monoclinic TaTi3Hf2N6 (C2/m, monoclinic) / r²SCAN / elastic constant (C44) 203 GPa / elastic constant (C55) 192 GPa / elastic constant (C66) 161 GPa / elastic constant (C15) -47.4 GPa / elastic constant (C25) 28.3 GPa / elastic constant (C35) -1.3 GPa
LaNi2B (P6222) / r²SCAN / shear modulus 37.5 GPa / Young's modulus 102 GPa / Poisson ratio 0.37 / density 7.70 g/cm³ / hydrostatic bulk modulus 125 GPa / universal anisotropy index 0.35
KCaCoCl5 (C2/c) / r2SCAN+U+rVV10 / distance to the next valence band of its spin 0.00 eV
hexagonal Zn3Pd2Zr (P6/mmm, hexagonal) / r²SCAN / plasma frequency 4.55 eV / rms Fermi velocity 4.50 ×10⁵ m/s / resistivity times mean free path 12.6 ×10⁻¹⁶ Ω m² / lowest plasma frequency 4.00 eV / highest plasma frequency 5.50 eV / resistivity times mean free path along best axis 9.43 ×10⁻¹⁶ Ω m²